crystal  symmetry  case  theory  remark  result
wurtzite aluminum nitride  -  Zn substituting for Al (Zn$_\text{Al}$)  r²SCAN  -  Q$_{Bader}$(Zn), q = -1 1.09 e
fluorinated wurtzite ZnO(10$\bar{1}$0) with 11.9 F/nm²  -  top Zn atom (originally bonded to 4 F and 1 O) carrying 1 Me2amd (the surface has 1 F fewer; Me2amd = N,N'-dimethylacetamidinate), 1.34 nm² surface cell  r2SCAN+rVV10  the surface is metastable, as it has a lower form  atoms-in-molecules (AIM) Bader charge of Zn 1.37 e; total Bader charge of the ligands -0.44 e; outward displacement of the Zn atom 0.06 Å; shortest zinc–surface bond length 1.99 Å; number of bonds still linking the Zn atom to the surface 4
PZT 50/50 (Pb$_{2}$ZrTiO$_{6}$)  R3m, no. 160  Zn substituting for Pb (Zn$_\text{Pb}$), lattice site of multiplicity 3 and Wyckoff letter a, bonded to 9 O, bond lengths averaging 2.77 Å  r²SCAN  this charge state isn't settled  Q$_{Bader}$(Zn), q = +2 1.35 e; Q$_{Bader}$(Zn), q = 0 1.30 e; Q$_{Bader}$(Zn), q = -2 0.15 e
zinc-blende GeSi  F$\bar{4}$3m, no. 216  Zn substituting for Ge (Zn$_\text{Ge}$)  r²SCAN  -  Q$_{Bader}$(Zn), q = 0 0.01 e; Q$_{Bader}$(Zn), q = -1 0.02 e; Q$_{Bader}$(Zn), q = -2 -0.01 e
CaF2  Fm-3m  Zn on Ca's site  r²SCAN  -  Q$_{Bader}$(Zn), q = 0 1.53 e; Q$_{Bader}$(Zn), q = -2 0.19 e
2H-molybdenum disulfide  -  Zn in an interstitial position (Zn$_\text{i}$)  r2SCAN+rVV10  -  Q$_{Bader}$(Zn), q = +2 1.08 e; Q$_{Bader}$(Zn), q = +1 0.94 e; Q$_{Bader}$(Zn), q = 0 0.82 e
3C-silicon carbide  -  Zn substituting for Si (Zn$_\text{Si}$)  r²SCAN  -  Q$_{Bader}$(Zn), q = -1 0.87 e; Q$_{Bader}$(Zn), q = -2 0.86 e
δ-phase ZnCl$_{2}$(100)  -  top Zn atom (originally bonded to 4 Cl) carrying 2 N2H4, 1.82 nm² surface cell  r2SCAN+rVV10  -  atoms-in-molecules (AIM) Bader charge of Zn 1.17 e; total Bader charge of the ligands 0.40 e; outward displacement of the Zn atom 2.00 Å; shortest zinc–surface bond length 2.26 Å; number of bonds still linking the Zn atom to the surface 1
YAl3N4  Cm  Zn on Al's site, an ordered alloy, on the 2a site with 4 N neighbours at a mean 1.96 Å  r²SCAN  this charge state isn't settled  Q$_{Bader}$(Zn), q = +3 1.02 e; Q$_{Bader}$(Zn), q = 0 1.03 e; Q$_{Bader}$(Zn), q = -1 1.02 e
trigonal Te  P3121  interstitial Zn  r2SCAN+rVV10  -  Q$_{Bader}$(Zn), q = +2 0.57 e; Q$_{Bader}$(Zn), q = 0 0.50 e
cubic indium oxide  -  Zn in an interstitial position (Zn$_\text{i}$)  r²SCAN  -  Q$_{Bader}$(Zn), q = +2 1.25 e
tungstenite (tungsten disulfide)  P6$_{3}$/mmc, no. 194  Zn substituting for W (Zn$_\text{W}$)  r2SCAN+rVV10  -  Q$_{Bader}$(Zn), q = 0 0.96 e; Q$_{Bader}$(Zn), q = -1 0.98 e; Q$_{Bader}$(Zn), q = -2 0.99 e
HZO (HfZrO$_{4}$)  P2$_{1}$, no. 4  Zn in an interstitial position (Zn$_\text{i}$), chemically ordered alloy  r²SCAN  this charge state isn't settled  Q$_{Bader}$(Zn), q = -1 0.28 e; Q$_{Bader}$(Zn), q = -2 -0.03 e
mixed-dimer (2×4) reconstruction of clean InP(001)  -  neutral Zn atom on In's site, 2.77 nm² surface cell  r2SCAN+rVV10  -  Bader charge of the Zn atom (in the top atomic layer) 0.28 e; Bader charge of the Zn atom (in the second atomic layer (a fourfold site next to two cations)) 0.38 e; Bader charge of the Zn atom (in the second atomic layer (a threefold site next to one cation)) 0.47 e; Bader charge of the Zn atom (in the fourth atomic layer) 0.66 e; Bader charge of the Zn atom (in the sixth atomic layer) 0.69 e
diamond-cubic Ge  Fd-3m  interstitial Zn  r²SCAN  -  Q$_{Bader}$(Zn), q = +2 0.56 e; Q$_{Bader}$(Zn), q = +1 0.38 e; Q$_{Bader}$(Zn), q = 0 0.16 e
ScAl$_{7}$N$_{8}$  Cm, no. 8  Zn in an interstitial position (Zn$_\text{i}$), chemically ordered alloy  r²SCAN  -  Q$_{Bader}$(Zn), q = +2 0.96 e; Q$_{Bader}$(Zn), q = 0 -0.21 e; Q$_{Bader}$(Zn), q = -1 -0.64 e; Q$_{Bader}$(Zn), q = -2 -1.09 e
α-Si3N4  P31c  Zn on Si's site, on the 6c site with 4 N neighbours at a mean 1.73 Å  r²SCAN  this charge state isn't settled  Q$_{Bader}$(Zn), q = -4 1.18 e
α-quartz silica  -  Zn substituting for Si (Zn$_\text{Si}$)  r²SCAN  this charge state isn't settled  Q$_{Bader}$(Zn), q = +3 1.41 e; Q$_{Bader}$(Zn), q = +2 1.36 e; Q$_{Bader}$(Zn), q = 0 1.54 e